Simulation summary

Crystal & Space group & Case & Theory & Result \\
\hline
BeCu2SnSe4 & Aem2 & - & r²SCAN & ρ_calc 5.436 g/cc; ⟨dNN⟩ 2.317 Å; lattice parameter a 7.940 Å; lattice parameter b 7.946 Å; c 11.05 Å \\
CuInSbSe4 & Imma & - & r²SCAN & ρ_calc 5.930 g/cc; ⟨dNN⟩ 2.518 Å; lattice parameter a 7.771 Å; lattice parameter b 7.860 Å; c 11.29 Å; average distance from the Se site to its first coordination shell 2.422 Å \\
YbCo2Ga2 & I4/mmm & -1% biaxial strain in the (001) plane & r²SCAN & ρ_calc 9.082 g/cc; ⟨dNN⟩ 2.472 Å; smallest first-neighbour distance of cobalt 2.316 Å; distance from Co to its farthest first-shell neighbor 2.316 Å \\
ZrV2S4 & Cm & - & r²SCAN & ρ_calc 4.122 g/cc; ⟨dNN⟩ 2.481 Å; lattice parameter a 13.02 Å; lattice parameter b 3.608 Å; c 6.177 Å; conventional unit cell angle β 116.9 ° \\